First-principles data

When a neutral Sb antisite on the Al site (SbAl) (site 3 of 3) in orthorhombic Al3In2As3Sb2 (Imm2) (pure-element reservoirs, 50-atom supercell) is calculated with rev-vdW-DF2 (remark: doubtful: it includes the strain energy of another functional's geometry), the formation enthalpy is 2.1 eV.